Compound & Symmetry & Method & Result \\
\hline
VMoRu2 & P4/mmm & DFT-r2SCAN & Vzz(V) 1.64 ×10²¹ V/m²; V quadrupolar asymmetry parameter ηQ 0.00; V NQCC (absolute value) 2.07 MHz; highest pure quadrupole resonance frequency of vanadium 0.443 MHz; Vzz(Mo) 1.11 ×10²¹ V/m²; Mo quadrupolar asymmetry parameter ηQ 0.00 \\
C10H8N2O3S & P-1 & r²SCAN+rVV10 & Vzz(S) -1.33 ×10²¹ V/m²; S quadrupolar asymmetry parameter ηQ 0.84; S NQCC (absolute value) 2.23 MHz; highest pure quadrupole resonance frequency of sulfur 1.24 MHz \\
Mn2ZnN & R3m & DFT-r2SCAN & Vzz(Zn) -4.05 ×10²¹ V/m²; Zn quadrupolar asymmetry parameter ηQ 0.19; Zn NQCC (absolute value) 12.0 MHz; highest pure quadrupole resonance frequency of zinc 3.56 MHz; Vzz(N) 0.86 ×10²¹ V/m²; N quadrupolar asymmetry parameter ηQ 0.97 \\
CaAg6Ge2 & P4/mmm & DFT-r2SCAN & Vzz(Ca) 0.62 ×10²¹ V/m²; Ca quadrupolar asymmetry parameter ηQ 0.00; Ca NQCC (absolute value) 0.609 MHz; highest pure quadrupole resonance frequency of calcium 0.131 MHz; Vzz(Ge) 5.49 ×10²¹ V/m²; Ge quadrupolar asymmetry parameter ηQ 0.00 \\